First-principles data

* MgBe2H6 (C2/c): r2SCAN+rVV10 magnetic moment 0.00 μ_B/atom
* Ti7Ni3 (P63mc): r2SCAN meta-GGA magnetic moment 0.00 μ_B/atom